DFT results

Calculations on an interfacial As dangling bond backed by two Ga and one Al, with F added, in Al2O3 on As-terminated GaAs(001) (site in GaAs, distance to interface 2 = 1.0 Å, lower (001) face with As termination, next to Al2O3) with hybrid DFT (HSE06) (remark: one site in one model; the site was built around H, so may be tight; a lower structure may be missing; the passivant doesn't stay bonded at the defect; the defect moves or rebonds away from this site; not checked against measurements) yield a dissociation energy to interstitial F 8.9 Å inside the GaAs, Fermi level at the bottom of the GaAs conduction band of 2.04 eV.